Within r²SCAN+rVV10, the reaction Zr(NMe2)4 → C8H23N4Zr* + H* (by C-H scission; Zr(NMe2)4 = tetrakis(dimethylamido)zirconium) on bare (0001) face of ruthenium (simulation cell cross-section 1.01 nm²) (remark: crowded by its periodic images) is found to have a C–H separation at the saddle point for the bond that breaks of 1.52 Å, a lower bound on the imaginary frequency of the transition state of 968 cm^-1 and a ZPE(TS) − ZPE(separated reactants) of -0.12 eV.
The removal of one surface atom as CuI2(g) on initially clean Cu(111) after adsorption of 9.1 I atoms per nm² (0.66 nm^2 surface supercell) was studied in r²SCAN+rVV10 (remark: not checked against measurements; a rebuilt layer, which a real surface needn't reach; an upper bound), where its removal energy at the easiest site found, with any ligands taken from the surface equals 0.96 eV.
Within rev-vdW-DF2, the reaction Ti(CH3CH(CH3)OH)(CH3CH(CH3)O)2(NH)* → Ti(CH3CH(CH3)O)2(NH)* + CH3CH(CH3)OH* on N/Ti-terminated TiN(100) (remark: this method missed its lab check) is found to have an activation barrier relative to the adsorbed reactant of 0.52 eV.
Within r²SCAN ΔSCF on r²SCAN+rVV10 geometries, an O atom (in C2HF3O2; bonded to H and C) of reacted CF3COOH (inserted into a surface Si-Si bond) on dimerized Si(100) (2×1) with a monolayer of H, one on each dimer atom (adsorbed at a surface density of 0.85 × 10¹⁴ per cm²) (remark: not checked against measurements; other products may be lower) is found to have a ΔBE(O 1s) vs. O bonded to H and C in CF3COOH(g) of -3.36 eV, an initial-state part of the O 1s shift (relative to O bonded to H and C in gaseous CF3COOH) of -1.16 eV and a final-state (screening) part of the O 1s shift (relative to O bonded to H and C in gaseous CF3COOH) of -2.20 eV.
gaseous CoCp(CNMe) (name: (cyclopentadienyl)(methyl isocyanide)cobalt) was studied in r²SCAN-D4//ωB97X-D3(BJ), where its vertical ionization energy equals 6.39 eV.
INT2 for Si–Ge bond cleavage in Si(GeH3)(OH)2-GeH3 (SiGe cluster model) by aqueous HF2⁻ (3 further explicit waters, etchant at 1 mol/L, associative path; at this point: with the bond broken and a new group on the center) was studied in B3LYP-D4/C-PCM, where its distance between the central Si and the leaving Ge equals 4.795 Å, its new Si–F bond length equals 1.628 Å and its angle subtended at the central atom by the added group and the leaving group equals 176 °.
Within rev-vdW-DF2//r²SCAN+rVV10, the reaction HfCl4 → HfCl3* + Cl* (dissociative adsorption) on Ir(111) surface, no adsorbates or surface termination groups (periodic surface cell, 1.02 nm²) (remark: r2SCAN+rVV10 missed its lab check on barriers; the saddle may be that of another motion) is found to have a forward reaction barrier from the adsorbed state of 0.46 eV, a ΔE_TS with reactants at infinite separation as reference of -1.28 eV, an activation energy for the back reaction of 0.18 eV and an energetic span δE, max(E_j − E_i) with state j after state i of 0.46 eV.
gaseous GeCl3(OMe) (name: trichloro(methoxy)germane) was studied in r²SCAN-D4//ωB97X-D3(BJ) (remark: not checked against measurements), where its vertical ionization energy equals 10.61 eV, its AIE equals 10.01 eV, its electron affinity (vertical) equals 0.25 eV, its adiabatic electron affinity E_ea equals 1.76 eV and its negative-ion vertical detachment energy equals 3.30 eV.
Randomly placed Al vacancies in ZrAl3 (I4/mmm) (tetragonal D0_23, overall defect site fraction 12.0/100, or 16% on the aluminum sublattice) was studied in DFT-PBEsol (remark: a cell changed shape, which a film might not allow; not fully relaxed), where its shortest Zr–Zr distance equals 3.13 Å, its closest Zr···Al contact equals 2.72 Å and its shortest Al–Al distance equals 2.62 Å.
Within DFT-r2SCAN, the 13 O atoms (those within 4 Å of the defect) at an O vacancy holding one H (charge -1; as H on metal; the missing O was bonded to 1 In, 1 Ga and 2 Zn; nearest metals Zn at 1.9 Å, Ga at 1.9 Å, In at 2.3 Å, Zn at 2.4 Å and Ga at 3.5 Å) in a-InGaZnO4 (low density, 5.53 g/cc) (remark: not checked against measurements; a learned potential made the glass; it may ionize in a larger cell; metals trap two of the electrons, and in HSE06 such forms are almost never as stable as charge +1; without the cell's charged background, about 0.2 eV higher per unit of positive charge) is found to have an average O 1s XPS binding-energy shift (initial-state approximation, referenced to the same atoms without the defect) of -0.21 eV.
Within a mean-field microkinetic model on optB88-vdW//rev-vdW-DF2 (worse than guessing on published processes), thermal ALD of Rh on Rh(111) from Rh(CH2CHCHCH2)Cp, then N2O (doses: 10 Pa for 2 s then 100 Pa for 10 s, with 5 s purges) (remark: this model missed its lab check; the precursor already loosens a ligand as it lands; the model has no sink for the precursor's carbon, so any that stays limits growth) is found to have an onset temperature of the ALD window in a scan from 50 to 400 °C of 250 °C.
Within DFT-r2SCAN, H at the coincidence-site interface formed by Mo(110) and wurtzite-type AlN(000-1) with N termination (areal solute density 1/0.84 nm⁻², commensurate 6:5 surface cells, θ = 19.5°, ε(AlN) = 1.4%, -0.6%) (remark: not checked against measurements; an idealized interface, with no sites tried inside the AlN) is found to have an E_seg,FS (interstitial site in bulk Mo, solute on the Mo fracture surface, negative if favourable) of -1.38 eV.
An O atom (bonded to 1 In and 2 Ga; 2.62 Å from the defect) at an O vacancy holding one H (charge -1; as H on metal; the missing O was bonded to 2 In and 1 Ga; nearest metals In at 1.4 Å, In at 1.8 Å, Ga at 2.3 Å, Zn at 3.4 Å and Zn at 3.4 Å) in amorphous In-Ga-Zn oxide (In:Ga:Zn = 1:3:2) was studied in LAK on r²SCAN geometries (remark: such values missed their lab check; a learned potential made the glass; metals trap two of the electrons, and in HSE06 such forms are almost never as stable as charge +1), where its C_Q(¹⁷O) equals -5.79 MHz.
the gas-phase dissociative electron attachment e⁻ + MoCp(CO)(NO) → MoCp(NO)⁻ + CO was studied in PBE0-D3(BJ)//ωB97X-D3(BJ) (remark: not checked against measurements; the double hybrid and the other functionals disagree), where its minimum energy thermochemically required for the reaction at 0 K equals 0.89 eV.
the reaction CCHCHCHO* → CCHCCHO* + H* on Mo(321) was studied in RPBE//rev-vdW-DF2, where its activation barrier relative to the adsorbed reactant equals 0.31 eV.
Within LDA on r²SCAN+rVV10 geometries, a free-standing (112) film of 8 cation layers cut from tetragonal (P42/nmc) HfO2 (indexed on a 3.6 × 3.6 × 5.2 Å cell, with 2 H2O taken up on each face per 36 Å² cell) (remark: not checked against measurements; it may have no barrier to the lower form; sensitive to the arrangement of H; only metastable) is found to have an abs. face-to-face vacuum-level offset of 0.00 eV.
Dicarbonyl(methylcyclopentadienyl)(nitrosyl)molybdenum adsorbed on bare (0001) face of cobalt (in-plane cell area 0.84 nm², pressure of the gas 10 Pa) was studied in transition-state theory on r²SCAN+rVV10, where its log10(θ) at adsorption-desorption equilibrium for the intact molecule, 250 °C, reactions ignored equals 0.0.
the reaction 5/2 [AlCl3]2(g) + TiF4(g) + 7/2 H2(g) → TiAl(s) + 4 AlCl2F(g) + 7 HCl(g) was studied in r²SCAN+rVV10//rev-vdW-DF2 (remark: this method missed its lab check, putting depositions too far uphill), where its reaction energy (electronic) equals 10.81 eV, its reaction free energy ΔG(T = 200 °C, p_i = 1 bar for each gas) equals 7.57 eV, its reaction free energy ΔG(T = 300 °C, p_i = 1 bar for each gas) equals 6.93 eV and its reaction free energy ΔG(T = 400 °C, p_i = 1 bar for each gas) equals 6.29 eV.
Within CCSD(T)//PBE0-D3(BJ), the gas-phase reaction SiCl(NH2)3 → SiCl(NH2)2 + NH2 (remark: not checked against measurements) is found to have a DH_298 (bond dissociation enthalpy) of 466.8 kJ mol⁻¹.
Within r²SCAN-D4//ωB97X-D3(BJ), the gas-phase ion-pair formation e⁻ + MoFCl4 → MoFCl3⁺ + Cl⁻ + e⁻ (remark: not checked against measurements) is found to have a minimum energy thermochemically required for the reaction at 0 K of 7.54 eV.
the sublimation of crystalline Cu(OAc) as intact molecules (chain polymer in P21/m, Z(primitive) = 4) was studied in rev-vdW-DF2 (remark: this method missed its lab check on differences between like compounds; a free molecule has an imaginary mode), where its ZPE(gas) − ZPE(crystal) equals -7.3 kJ mol⁻¹.
An In atom (bonded to 6 O; to 5 O without the defect; 2.93 Å from the defect) at an O vacancy (charge 0; the missing O was bonded to 3 In and 1 Zn; nearest metals In at 1.5 Å, Zn at 1.8 Å, In at 2.3 Å, In at 2.9 Å and Zn at 3.3 Å) in amorphous indium gallium zinc oxide with an atomic ratio of In:Ga:Zn = 5:1:6 was studied in HSE06 on r²SCAN geometries (remark: such values missed their lab check, which had only other elements; a learned potential made the glass; the sign means little, as η is near 1), where its ¹¹⁵In nuclear quadrupole coupling constant (C_Q) equals -322 MHz.
Within r²SCAN on HSE06 geometries, V_B-V_N in BN (F-43m) (charge +1, spin 1/2, about Cs symmetry, nucleus: N with 4 B at 1.56 to 1.59 Å, 2.45 Å from the atom with the most spin) is found to have an e²Qq/h (¹⁴N) of 0.11 MHz and an atomic spin population (Voronoi partitioning) of 0.038 electrons.
Within DFT-HSE06, N on O's site in amorphous In-Ga-Zn oxide (In:Ga:Zn = 1:2:1) (at an O site originally bonded to Zn at 1.87 Å, Zn at 1.91 Å, In at 1.99 Å) (remark: a learned potential made the glass; not checked against measurements, and a related check on crystals missed; the RPA puts such levels lower in energy; one site in one model; includes a lasting rearrangement of the glass) is found to have a trap depth E_c − E_t (+/−) of 0.89 eV.
Within LAK + Boltzmann transport with a constant relaxation time, ZrNiAl-type SnPtLa (cell and coordinates from the r²SCAN meta-GGA) (remark: the same calculation in r2SCAN missed its lab check on Hall coefficients for a constant mean free path; the mean Hall coefficient's sign depends on the scattering that is assumed; so anisotropic that a polycrystal's value can lie far from the mean) is found to have an ordinary Hall coefficient for B ∥ a and ω_cτ ≪ 1 at 295 K (R_H < 0 for electrons) of -1.83 ×10⁻¹⁰ m³/C, a R_H (ordinary, B → 0, B ∥ c, T = 295 K, negative if electron-like) of 7.80 ×10⁻¹⁰ m³/C and a direction-averaged ordinary low-field Hall coefficient R_H at 295 K (negative for electrons) of 1.38 ×10⁻¹⁰ m³/C.
Within DD-RSH-CAM, a H_i center in molybdenite (MoS2) (P63/mmc) (remark: not checked against measurements) is found to have a highest stable charge state of 1 e and a lowest stable charge state of -1 e.
The band of the antisymmetric C-H stretch of CH3 bonded to N (the 3rd highest in wavenumber of 3 such; 4 modes per cell) at the reacting site after the step O-H* + Hf(NEtMe)4 → O-Hf(NEtMe)3* + HNEtMe on fully passivated Ge(100)-2×1 with one OH on each dimer atom along one side of the row and one H on each along the other (supercell cross-section 1.3 nm²) was studied in r²SCAN+rVV10 (remark: the product may have lower forms), where its d_avg of the bonds involved in the stretching mode equals 1.101 Å and its Cartesian interatomic force constant along the bond equals 27.4 eV/Å².
monoclinic P21/c HfO2 with 6.25% cation-site Sc doping and 1.56% of O sites vacant for charge compensation (lattice-matched to the polar phase's (111) plane under +2% biaxial strain, own minimum-energy orientation, cation disorder from a single Hf30Sc2O63 SQS) was studied in r²SCAN+rVV10, where its mean net Bader charge of Sc equals 2.11 e, its mean net Bader charge of Hf equals 2.72 e and its mean net Bader charge of O equals -1.36 e.
Within ωB97M-V/SMD//B3LYP-D4, the Ge–H oxidation reaction between the germanium model cluster GeH(GeH3)2-H and H2O2 in water (1 further explicit water, etchant at 1 mol/L, one-step oxidation) (remark: this method missed its lab check; B3LYP-D4 and ωB97M-V disagree, so the saddle may be misplaced; probably too high, as this functional overestimates saddles with a long O-O bond; ωB97M-V's barriers for Ge and SiGe are far above those from measured etch rates) is found to have a gas-phase electronic term ΔE‡_gas of the Gibbs energy of activation at 25 °C of 141.0 kJ mol⁻¹, an implicit solvation contribution to the free energy barrier at 25 °C of -9.8 kJ mol⁻¹, a zero-point correction to the Gibbs free energy barrier at 25 °C of -9.6 kJ mol⁻¹, a thermal correction to ΔH‡ at 25 °C (ZPE not included) of 4.3 kJ mol⁻¹ and a −TΔS‡ at 25 °C of 37.5 kJ mol⁻¹.
The reaction O-H* + MoOCl4 → O-MoCl4(OH)* on methylated amorphous SiO2 (a model of SiOCH), with 2.8 Si-CH3 and 1.4 OH per nm² (1.45 nm² cell) was studied in ωB97M-V//r²SCAN+rVV10 (remark: r2SCAN+rVV10 missed its lab check on barriers; one patch of a glass that a learned potential made; the slab may have a lower form), where its transition-state energy relative to the adsorbed state equals 1.81 eV and its ΔE‡ relative to the separated reactants equals 0.96 eV.
Within DFT-PBEsol, an Au_Ti center in hcp Ti (remark: this method missed its lab check) is found to have a formation energy change ΔE_form for a -1.5% hydrostatic change in cell volume of -14 meV, a formation energy change ΔE_form for a +1.5% hydrostatic change in cell volume of 15 meV, a strain-induced change in formation energy, (001) biaxial strain of -2% of -62 meV, a strain-induced change in formation energy, (001) biaxial strain of +2% of 67 meV, a ΔE_f at -1% strain under uniaxial stress along [100] of -11 meV and a ΔE_f at +1% strain under uniaxial stress along [100] of 9 meV.
A Zn atom (bonded to 4 O; 2.54 Å from the defect) at interstitial H (charge -1; as a hydroxyl; nearest metals Zn at 2.3 Å, Zn at 2.3 Å, Zn at 2.5 Å, In at 2.7 Å and In at 3.1 Å) in amorphous indium gallium zinc oxide with an atomic ratio of In:Ga:Zn = 4:2:3 was studied in DFT-r2SCAN (remark: not checked against measurements; a learned potential made the glass; it may ionize in a larger cell; metals trap two of the electrons, and in HSE06 such forms are almost never as stable as charge +1; without the cell's charged background, about 0.2 eV higher per unit of positive charge; with the core hole its sign may differ), where its initial-state zinc 1s core-electron binding energy minus its mean value in the film without defects equals 0.01 eV and its initial-state Zn 1s core-level binding energy shift relative to the same atom in the defect-free structure equals -0.27 eV.